According to r2SCAN-D4//ωB97X-D3(BJ), the gas-phase ion-pair formation e⁻ + HCNH → HCN⁺ + H⁻ + e⁻ (parent molecule: iminomethyl radical) (remark: not checked against measurements) has a reaction threshold energy from thermochemistry at 0 K of 13.70 eV. According to PBE0-D3(BJ)//ωB97X-D3(BJ), the gas-phase dissociative ionization e⁻ + MoCl3(PMe3)2 → MoCl2(PMe3)2⁺ + Cl + 2 e⁻ (remark: not checked against measurements; a ground state's spin is unsure) has a reaction threshold energy from thermochemistry at 0 K of 9.47 eV. According to B2GP-PLYP-D3(BJ)//ωB97X-D3(BJ), the gas-phase ion-pair formation e⁻ + MeSO3H → CH3SO2⁺ + OH⁻ + e⁻ (parent molecule: methanesulfonic acid) (remark: not checked against measurements) has a reaction threshold energy from thermochemistry at 0 K of 10.65 eV. According to ωB97M-V//ωB97X-D3(BJ), the gas-phase ion-pair formation e⁻ + TiCpBr2 → TiBr2⁺ + Cp⁻ + e⁻ (remark: not checked against measurements) has a reaction threshold energy from thermochemistry at 0 K of 10.23 eV. According to r2SCAN-D4//ωB97X-D3(BJ), the gas-phase dissociative ionization e⁻ + chd → C6H7 (SMILES [CH]1C=CC=CC1) + H⁺ + 2 e⁻ (parent molecule: 1,3-cyclohexadiene) has a reaction threshold energy from thermochemistry at 0 K of 16.47 eV. According to r2SCAN-D4//ωB97X-D3(BJ), the gas-phase ion-pair formation e⁻ + AlCl(NMe2) → AlCl⁻ + NMe2⁺ + e⁻ (remark: not checked against measurements; a ground state's spin is unsure; the ion is taken intact, though it has a lower isomer) has a reaction threshold energy from thermochemistry at 0 K of 10.31 eV. At the B2GP-PLYP-D3(BJ)//ωB97X-D3(BJ) level, the gas-phase dissociative ionization e⁻ + triaz → CH3CHNNNCH(CH3)2 + CH3⁺ + 2 e⁻ (parent molecule: the neutral radical of the 1,3-diisopropyltriazenido ligand) (remark: not checked against measurements) shows a reaction threshold energy from thermochemistry at 0 K of 10.75 eV. At the r2SCAN-D4//ωB97X-D3(BJ) level, the reaction HfF4(OH2)(g) + e⁻ → HfF3(OH2)⁺(g) + F⁻(g) + e⁻ (remark: not checked against measurements) shows a reaction threshold energy from thermochemistry at 0 K of 9.86 eV. According to PBE0-D3(BJ)//ωB97X-D3(BJ), the ionizing collision of an electron with a free AlH(PH3) molecule producing Al(PH3) + H⁺ + 2e (remark: not checked against measurements) has a reaction threshold energy from thermochemistry at 0 K of 16.43 eV. At the CCSD(T)//ωB97X-D3(BJ) level, the reaction SiOF2(g) + e⁻ → SiF2⁺(g) + O⁻(g) + e⁻ (remark: not checked against measurements) shows a reaction threshold energy from thermochemistry at 0 K of 14.60 eV. According to PBE0-D3(BJ)//ωB97X-D3(BJ), the ionizing collision of an electron with a free SeBr3 molecule producing SeBr2 + Br⁺ + 2e (remark: not checked against measurements) has a reaction threshold energy from thermochemistry at 0 K of 12.68 eV. At the CCSD(T)//ωB97X-D3(BJ) level, the gas-phase dissociative electron attachment e⁻ + BO2 → BO + O⁻ (remark: not checked against measurements) shows a reaction threshold energy from thermochemistry at 0 K of 4.03 eV. At the B2GP-PLYP-D3(BJ)//ωB97X-D3(BJ) level, the gas-phase dissociative ionization e⁻ + Ru(allyl)Br → RuBr⁺ + allyl + 2 e⁻ (remark: not checked against measurements) shows a reaction threshold energy from thermochemistry at 0 K of 11.31 eV. At the PBE0-D3(BJ)//ωB97X-D3(BJ) level, the gas-phase DI process e⁻ + Sb(SiH3)3 → 2e⁻ + Sb(SiH3)2⁺ + SiH3 (remark: not checked against measurements) shows a reaction threshold energy from thermochemistry at 0 K of 10.55 eV. According to B2GP-PLYP-D3(BJ)//ωB97X-D3(BJ), the gas-phase dissociative ionization e⁻ + RhCp(CO)(OH2) → RhCp(CO)⁺ + H2O + 2 e⁻ (remark: not checked against measurements) has a reaction threshold energy from thermochemistry at 0 K of 7.68 eV. According to B2GP-PLYP-D3(BJ)//ωB97X-D3(BJ), dissociative attachment of a free electron to an isolated FeCl molecule producing Fe and Cl⁻ (remark: not checked against measurements; a ground state's spin is unsure) has a reaction threshold energy from thermochemistry at 0 K of -0.12 eV. At the B2GP-PLYP-D3(BJ)//ωB97X-D3(BJ) level, the gas-phase dissociative electron attachment e⁻ + Si(NMe2)(OEt) → Si(NMe2)⁻ + OEt (remark: not checked against measurements; a ground state's spin is unsure; a structure keeps a stray imaginary mode) shows a reaction threshold energy from thermochemistry at 0 K of 4.49 eV. According to r2SCAN-D4//ωB97X-D3(BJ), the gas-phase dissociative electron attachment e⁻ + RuCp(CO) → Ru(CO) + Cp⁻ (remark: not checked against measurements) has a reaction threshold energy from thermochemistry at 0 K of 1.81 eV. At the r2SCAN-D4//ωB97X-D3(BJ) level, the gas-phase DI process e⁻ + RuF2(CO)2 → 2e⁻ + RuF2(CO)⁺ + CO (remark: not checked against measurements; a ground state's spin is unsure) shows a reaction threshold energy from thermochemistry at 0 K of 10.98 eV. At the B2GP-PLYP-D3(BJ)//ωB97X-D3(BJ) level, the gas-phase dissociative electron attachment e⁻ + ZnCl(OtBu) → Zn(OtBu)⁻ + Cl (remark: not checked against measurements) shows a reaction threshold energy from thermochemistry at 0 K of 2.80 eV. At the ωB97M-V//ωB97X-D3(BJ) level, the gas-phase DI process e⁻ + Ir(C2H4)(CO) → 2e⁻ + Ir(CO)⁺ + C2H4 (remark: not checked against measurements) shows a reaction threshold energy from thermochemistry at 0 K of 10.08 eV. According to ωB97M-V//ωB97X-D3(BJ), the I-loss channel forming Fe(CO)4⁻ in DEA to gaseous FeI(CO)4 (remark: not checked against measurements) has a reaction threshold energy from thermochemistry at 0 K of 0.25 eV. At the r2SCAN-D4//ωB97X-D3(BJ) level, the gas-phase ion-pair formation e⁻ + HfCp(OH)2 → Hf(OH)2⁺ + Cp⁻ + e⁻ (remark: not checked against measurements) shows a reaction threshold energy from thermochemistry at 0 K of 8.99 eV. According to B2GP-PLYP-D3(BJ)//ωB97X-D3(BJ), the gas-phase dissociative electron attachment e⁻ + Ga(vinyl)2 → Ga(vinyl)⁻ + C2H3 (remark: not checked against measurements) has a reaction threshold energy from thermochemistry at 0 K of 1.78 eV.